Computed values

formula; symmetry; system; functional; remark; result
Sr2ZrTiO6; P4/mbm; -; PBE+U; doubtful: it includes the strain energy of another functional's geometry; energy relative to the ordered I4/m structure 6.596 meV per atom
stannite Cu2CdSnSe4; -; -0.8% (001) biaxial strain; PET-OMAD-S (machine-learned potential); -; lowest optical phonon frequency at Γ (imaginary shown as negative) 45.61 cm^-1
half-Heusler NdPdBi; -; -; SevenNet-l3i5 (machine-learned potential); not the ground state; ΔEf -0.95 eV per atom
AsTaO4; Cmmm; with the lattice vectors of SbTaO4; DFT-PBEsol; -; calculated energy gap 1.35 eV